compound & space group & case & theory & remark & result \\
\hline
the gas-phase protolysis Zn(CH3)2 + N2H4 → Zn(NH2NH)(CH3) + CH4 & - & - & ωB97M-V//ωB97X-D3(BJ) & - & enthalpy of reaction at 298 K -32.0 kJ mol⁻¹; Δ$_{r}$G(100 °C, 1 bar) -29.8 kJ mol⁻¹; Δ$_{r}$G(200 °C, 1 bar) -29.0 kJ mol⁻¹; Δ$_{r}$G(300 °C, 1 bar) -28.1 kJ mol⁻¹; Δ$_{r}$G(400 °C, 1 bar) -27.2 kJ mol⁻¹ \\
aminated monoclinic HfO2(001), with 3.8 bridging NH2 and 3.8 bridging OH per nm², after adsorbing 7.6 HF per nm² & - & 1.05 nm² cell & r2SCAN+rVV10 & a rebuilt layer, which a real surface needn't reach; the starting surface has a lower form & mean Bader charge of lifted surface N bonded to 1 H from the added atoms, before modification -1.33 e; ⟨q$_{Bader}$⟩ after modification, lifted surface N bonded to 1 added H -1.12 e \\
CoSi$_{2}$(111) (bare, Si-Co-Si termination) & - & surface Si atom (bonded to 3 Co and 3 Si, and to C of the adsorbate; level with the adsorbate-free surface's top heavy atom; one of 2 alike) beside reacted AlMe3 (split into CH3Al (on Co and Si) and 2 × CH3 (on Si)), adsorbed at an areal density of 0.91/nm² & PBEsol ΔSCF on r2SCAN+rVV10 geometries & its lab check passed, but had no case like this; other products may be lower & Si 2p3/2 XPS peak position on a Fermi-referenced binding-energy scale calibrated with one measured line 99.31 eV; Si 2p3/2 core-level shift with respect to the substrate line -0.27 eV \\
amorphous InGaZnO_x (In/Ga/Zn molar ratio 3/2/1) & - & O atom (bonded to 2 In, 1 Ga and 1 Zn at 1.96 to 2.19 Å), pristine, quenched model 2 & r2SCAN with semicore states & such values missed their lab check; a learned potential made the glass & oxygen-17 quadrupolar coupling C_Q 1.86 MHz \\
α-cristobalite SiO$_{2}$(101) surface with 4.9 single silanol groups/nm² & - & reaction O-Zr(C5H5)(NMe2)2* + H → O-Zr(C5H5)(NMe2)(NMeCH2)* + H2 (hydrogen abstraction by a radical; following O-H* + ZrCp(NMe2)3 → O-Zr(C5H5)(NMe2)2* + HNMe2; the grafted Zr is bonded to one O of the surface), slab area 1.63 nm² per cell & HSE06-D3(BJ)//r2SCAN+rVV10 & not checked against measurements; no other adsorption site was searched & E$_{ads}$ before reaction (negative = bound) 0.06 eV \\
perovskite-structured BaZrO$_{3}$ & - & (111)-oriented film under 0% biaxial strain, space group C2/c, pseudocubic setting with a ≤ b ≤ c & DFT (LDA) & the same calculation in r2SCAN+rVV10 missed its lab check; its symmetry isn't settled; r2SCAN+rVV10 missed a lab check of how strain shifts anatase's soft mode & polar soft-mode frequency ω$_{SM}$ along a 111 cm⁻¹; ω$_{soft}$ (E ∥ b) 111 cm⁻¹; soft-mode frequency along the c axis 123 cm⁻¹; proportion of the ionic dielectric response along a arising from the soft phonon 0.50; proportion of the ionic dielectric response along b arising from the soft phonon 0.50; soft-mode fraction of the ionic dielectric constant along c 0.44 \\
trisilylamine adsorbed on Ru(0001), with a quarter layer of O in hcp hollows (2×2) & - & molecular adsorption, coverage 0.99 nm⁻² & r2SCAN+rVV10 & not checked against measurements; at best metastable, as a reacted form is lower in r2SCAN+rVV10 & E$_{slab}$+ads − E$_{slab}$ − E$_{ads}$,free -1.56 eV \\
reaction Si(GeH$_{3}$)(OH)$_{2}$-H + F⁻ (Si-H cleavage, aqueous, SiGe cluster model) & - & extra explicit waters: 3, etchant: 1 M, mechanism: associative, path: alternative to the lowest found & LC-ωPBE-D3(BJ)/SMD//B3LYP-D4 & this method missed its lab check & Gibbs free energy barrier at 25 °C (largest rise from the reactants or any preceding minimum) 85.7 kJ mol⁻¹ \\
gas-phase dissociative ionization e⁻ + W(vinyl)Cl5 → WCl5⁺ + C2H3 + 2 e⁻ & - & - & r2SCAN-D4//ωB97X-D3(BJ) & not checked against measurements & thermochemical onset at 0 K 9.80 eV \\
tungsten silicide & I4/mmm & free-standing (110) slab, 1.14 nm thick,, 5 ML, T = 300 K, I ∥ [1-1-1] & RPBE on rescaled r2SCAN geometries & not checked against measurements & ballistic conductance per unit width 6.29 G₀/nm; specific ballistic conductance G$_{b}$/A 0.425 ×10¹⁵ S/m²; Sharvin conductance per unit area relative to the bulk value 2.66; σ/σ$_{bulk}$ in the constant relaxation time approximation with τ = τ$_{bulk}$ 1.37 \\
amorphous InGaZnO_x (In/Ga/Zn molar ratio 1/1/2) & - & mean spectrum of 8 random O atoms, quenched, defect-free, sample ID 1, 1 eV broadening applied, energy calibrant: measured ZnO peak & r2SCAN with half a core hole & not checked against measurements; a learned potential made the glass & X-ray absorption cross section at the single peak of the oxygen K edge 0.95 Mb \\
the gas-phase ion-pair formation e⁻ + TaMe5 → TaMe4⁺ + CH3⁻ + e⁻ & - & - & r2SCAN-D4//ωB97X-D3(BJ) & not checked against measurements & thermochemical onset at 0 K 7.90 eV \\
gas-phase reaction Sn(NEt2)4 → Sn(NHEt)(NEt2)3 + C2H4 & - & - & PBE0-D3(BJ) & not checked against measurements & H$_{TS}$ − H$_{reactants}$ at 298 K, single step 252.0 kJ mol⁻¹; single-step entropy of the transition state relative to the reactants at 298 K and 1 bar 1 J/(mol K) \\
polar orthorhombic (Pca21) HfO$_{2}$ with N on 3.12% of the anion sites and compensating vacancies on 1.56% of the O sites & - & (111) layer strained 0% along both in-plane axes, Hf$_{32}$O$_{61}$N$_{2}$ cell, single ferroelectric domain, long axis labeled 1, polarized along axis 3 relative to the fluorite structure & DFT (LDA) & not checked against measurements & elastic stiffness C$_{11}$ 424 GPa; elastic stiffness C$_{22}$ 411 GPa; elastic stiffness C$_{33}$ 412 GPa; elastic stiffness C$_{23}$ 143 GPa; elastic stiffness C$_{13}$ 136 GPa; elastic stiffness C$_{12}$ 170 GPa \\
gas-phase dissociative electron attachment e⁻ + MgCp(SH) → MgCp⁻ + SH & - & - & ωB97M-V//ωB97X-D3(BJ) & not checked against measurements & thermochemical onset at 0 K 2.69 eV \\
zinc-blende boron monophosphide & F-43m & Mg interstitial defect (Mg$_{i}$), defect charge +2, concentration 1e20 cm⁻³, carrier-phonon scattering not included & PBEsol (partly with r2SCAN force constants) + T-matrix and Boltzmann transport & the same calculation in r2SCAN missed its lab check on dopants that give free carriers; from a small supercell, whose images affect the defect strongly & mean phonon-defect scattering rate τ⁻¹ at 1.5 THz from the force-constant perturbation V$_{K}$ alone 0.030 ns⁻¹; mean phonon-defect scattering rate τ⁻¹ at 2 THz from the force-constant perturbation V$_{K}$ alone 0.096 ns⁻¹; mean phonon-defect scattering rate τ⁻¹ at 3 THz from the force-constant perturbation V$_{K}$ alone 0.51 ns⁻¹; mean phonon-defect scattering rate τ⁻¹ at 4 THz from the force-constant perturbation V$_{K}$ alone 1.8 ns⁻¹; mean phonon-defect scattering rate τ⁻¹ at 6 THz from the force-constant perturbation V$_{K}$ alone 15 ns⁻¹; mean phonon-defect scattering rate τ⁻¹ at 8 THz from the force-constant perturbation V$_{K}$ alone 77 ns⁻¹ \\
the first transition state in the aqueous cleavage of the Si-N bond of Si(NH2)2(OH)-NHSiH3 (a cluster model of silicon nitride) by H3PO4 & - & 3 further explicit waters, etchant at 1 mol/L, associative path; at this point: Si-O forms and 3 H transfers & ωB97M-V/SMD//B3LYP-D4 & - & Wiberg bond index of the Si–N bond to the leaving group 0.77; charge of the central Si in Knizia's intrinsic atomic orbital scheme 1.76 e; IAO partial charge of the leaving nitrogen atom -1.19 e; bond order (Wiberg) of the nascent Si–O bond 0.36 \\
amorphous InGaZnO_x (In/Ga/Zn molar ratio 1/3/2) & - & In atom (neighbours O at 2.08, 2.13 and 2.13 Å; nearest metal Ga at 3.01 Å; 1.65 Å from the defect) with the most spin in its sphere at an O vacancy (charge +1; the missing O was bonded to 2 In, 1 Ga and 1 Zn; nearest metals In at 1.7 Å, Ga at 1.8 Å, Zn at 2.6 Å, In at 2.6 Å and Ga at 3.7 Å) & HSE06 on r2SCAN geometries & a learned potential made the glass; this form is never the stable one in HSE06 & l = 0 component of the spin population in the atom's PAW augmentation sphere 0.114 electrons; p component of the local spin magnetization in the PAW sphere 0.088 electrons; n$_{d}$↑ − n$_{d}$↓ in the atom's PAW sphere 0.009 electrons \\
nickel monoaluminide & Pm-3m & compressive loading in the [111] direction, uniaxial stress state & DFT (r2SCAN) & past the first instability in r2SCAN & smallest eigenvalue ρv² of the acoustic tensor under 12% compressive strain 4.9 GPa; smallest eigenvalue ρv² of the acoustic tensor under 20% compressive strain -89.2 GPa; smallest eigenvalue ρv² of the acoustic tensor under 30% compressive strain -349.4 GPa \\
gallium zinc oxide (amorphous, 1 Ga per 1 Zn) & - & Ga atom (neighbours O at 1.82, 1.84, 1.85 and 1.89 Å; nearest metal Ga at 3.10 Å; 4.08 Å from the defect) at interstitial H (charge 0; as H on metal; nearest metals Zn at 1.7 Å, Zn at 1.9 Å, Ga at 3.1 Å, Zn at 3.4 Å and Ga at 3.6 Å) & DFT (r2SCAN) & a learned potential made the glass; the structure isn't a minimum in HSE06; this form is never the stable one in HSE06 & l = 0 component of the spin population in the atom's PAW augmentation sphere -0.001 electrons; p component of the local spin magnetization in the PAW sphere 0.000 electrons; n$_{d}$↑ − n$_{d}$↓ in the atom's PAW sphere 0.001 electrons \\
lone iridium atom on a free-standing one-layer 1H-MoS$_{2}$ membrane with a small pore of two neighbouring missing S columns & - & - & HSE06+rVV10 on r2SCAN+rVV10 geometries & the same calculation in r2SCAN+rVV10 missed its lab check & binding energy at the most stable site, relative to the free atom (positive = bound) 6.02 eV; penetration transition-state energy vs. free atom -5.21 eV; energy at the global minimum site vs. adatom on the pristine sheet -2.99 eV; relative energy of the pass-through transition state (zero: adatom on pristine sheet) -2.18 eV \\
the aqueous cleavage of the Si-O bond of Si(OSiH3)(OH)2-OSiH3 (a cluster model of SiO2) by HF & - & 4 further explicit waters, etchant at 1 mol/L, associative path & PBE0-D3(BJ)/SMD//B3LYP-D4 & this method missed its lab check & free energy of the pre-reaction complex with respect to the isolated reactants at 25 °C 14.5 kJ mol⁻¹; ΔG‡(TS1) vs. separated reactants (Si–F formation, 25 °C) 61.1 kJ mol⁻¹; free-energy difference at 25 °C (first intermediate, an adduct, minus separated reactants) 42.4 kJ mol⁻¹; Gibbs free energy of the second intermediate (adduct) relative to the separated reactants at 25 °C 49.8 kJ mol⁻¹; G(INT3, adduct) − G(separated reactants) at 25 °C 47.7 kJ mol⁻¹; ΔG of the product complex vs. separated reactants (25 °C) 14.4 kJ mol⁻¹ \\
the reaction iPr-amd* → CH3CH(CH2)NC(CH3)NCH(CH3)CH3* + H* on Co(0001) & - & iPr-amd: N,N'-diisopropylacetamidinate & harmonic transition-state theory on RPBE//rev-vdW-DF2 & - & log₁₀ of the forward rate constant k$_{f}$ (s⁻¹) at 200 °C -0.2; log₁₀ of the forward rate constant k$_{f}$ (s⁻¹) at 300 °C 1.9; log₁₀ of the forward rate constant k$_{f}$ (s⁻¹) at 400 °C 3.4; log10 of the reverse rate constant in s⁻¹ at 300 °C, per site at unit coverages 4.7 \\
hydroxylated monoclinic ZrO$_{2}$(-111) facet bearing 4.5 bridging OH groups per square nanometer & - & tetrakis(dimethylamido)hafnium adsorbed on a full inhibitor layer of ethanol (bound by EtOH + OH* → C2H5O* + H2O; 4.5 per nm²), simulation cell cross-section 1.33 nm² & transition-state theory on optB88-vdW//r2SCAN+rVV10 & not checked against measurements; with estimated vibrations & log10 of the rate coefficient for molecular desorption in s⁻¹ at 150 °C 10.4; log10 of the rate coefficient for molecular desorption in s⁻¹ at 250 °C 12.1 \\
NH$_{2}$/NH-terminated amorphous Si$_{3}$N$_{4}$ (4.3 NH$_{2}$/nm², 4.3 NH/nm²) & - & reaction N-H* + Ru(tmm)(CO)3 → N-Ru(CO)3(tmm·H)* (Ru(tmm)(CO)3 = tricarbonyl(trimethylenemethane)ruthenium) at a full inhibitor layer of dichlorodimethylsilane (bound by SiMe2Cl2 + H* → SiC2H6Cl* + HCl; 2.6 per nm²), 1.16 nm² supercell, gas pressure 10 Pa & transition-state theory on r2SCAN+rVV10 & not checked against measurements; from a constrained structure, not a true saddle; its edge-sharing tetrahedra may be unusually reactive; one patch of a glass that a learned potential made; the slab has a lower form; with estimated vibrations & Arrhenius parameter E$_{a}$ for the rate constant from the adsorbed state at 250 °C 2.60 eV; log10(ν / s⁻¹) of the reaction out of the adsorbed state at 250 °C 13.2; base-10 logarithm of the unimolecular rate constant from the adsorbed state in s⁻¹ at 250 °C -11.9; decadic logarithm of the reverse reaction rate constant, k in s⁻¹, at 250 °C 12.4; log₁₀ of the forward reaction rate per surface site (s⁻¹) at 250 °C, back reaction ignored -21.1 \\
perovskite CaTiO3 with 1 Al for Ti and 1 Ta for Ti in 8 formula units & - & lowest arrangement found, stress-free, space group P-1, pseudocubic axes a ≤ b ≤ c & PBEsol on r2SCAN+rVV10 geometries & not checked against measurements & mean Born effective charge Z*$_{aa}$ of O -2.97 e; mean Born charge of oxygen in the b direction -2.98 e; average c-axis Born charge of oxygen -2.98 e \\
underdense amorphous InGaZnO$_{4}$ of density 4.75 g/cm³ & - & O atom (bonded to 1 Ga and 2 Zn; 3.11 Å from the defect) at an O vacancy holding one H (charge +1; as H on metal; the missing O was bonded to 1 Ga and 3 Zn; nearest metals Ga at 1.7 Å, Zn at 2.0 Å, Zn at 2.3 Å, Zn at 2.6 Å and Ga at 3.8 Å) & DFT (r2SCAN) & not checked against measurements; a learned potential made the glass; without the cell's charged background, about 0.2 eV higher per unit of positive charge; with the core hole its sign may differ & initial-state contribution to the O 1s binding energy shift from the average over O atoms in the defect-free film 0.29 eV; O 1s BE shift (initial state only, same atom, defective minus pristine) 0.47 eV \\
the reaction MoOCl4* → MoCl4* + O* on Si-terminated Mo3Si(110) & - & - & rev-vdW-DF2 & - & r(Mo···O) of the scissile bond in the transition structure 2.76 angstrom; rigid-slab imaginary frequency at the first-order saddle point, given as a positive number 138 cm⁻¹; net charge on the adsorbate at the saddle point (Bader partitioning) -2.40 e; ΔE$_{ZPE}$‡ for the forward reaction -0.02 eV \\
Ir(111), with a quarter layer of O in fcc hollows (2×2) & - & C atom (in C14H17Ru; bonded to 2 H and 2 C; one of 2 alike) of the adsorbed product of the step Ru(EtCp)2 → C14H17Ru* + H* (Ru(EtCp)2 dissociates at a C-H bond of an ethyl's CH3), coverage 0.98 per nm² & RPBE ΔSCF on r2SCAN+rVV10 geometries & not checked against measurements; the product may have lower forms & core-level C 1s binding-energy shift (relative to C bonded to 2 H and 2 C in gaseous Ru(EtCp)2, after adding the adsorbate-free surface's work function) -1.23 eV \\
Si(100)-(2×1), with one OH and one H on each dimer, and every OH on the same side of the row & - & Al atom (bonded to H and 2 C, and to O of the surface) of intact adsorbed AlHMe2, coverage 0.85 per nm² & HSE06 ΔSCF on r2SCAN+rVV10 geometries & not checked against measurements & core-level Al 2p3/2 binding-energy shift (relative to Al bonded to H and 2 C in gaseous AlHMe2) -2.69 eV \\
NiCl$_{2}$(10-14) slab & - & reaction Ni* + 2 Cl* + C2H6(g) → Ni vacancy + NiCl(C2H5)(g) + HCl(g) at a top Ni atom (originally bonded to 5 Cl), 1.44 nm^2 surface supercell & rev-vdW-DF2//r2SCAN+rVV10 & r2SCAN+rVV10 missed its lab check on which materials etch; another spin state is close in energy; its electronic state is in doubt & energy of the overall reaction per atom removed 3.82 eV \\
HNEtMe adsorbed on bare cubic TaN(100), distorted & - & molecular adsorption, coverage 0.65 nm⁻² & r2SCAN+rVV10 & the thin slab distorts; the surface is metastable, as it has a lower form & shortest N(adsorbate)-Ta(surface) bond length 2.35 angstrom; maximum change in C–N bond length upon adsorption 0.032 angstrom; maximum change in C–H bond length upon adsorption -0.014 angstrom \\